First-principles data

With HSE06 (relaxed in HSE06), we obtain for vacant O site in amorphous Ga–Zn oxide (Ga:Zn = 1:2) (Fermi level at the conduction band edge, relative to ½O2) (remark: a learned potential made the glass; not checked against measurements) a SD of E_form over sites (charge state +2) of 0.61 eV.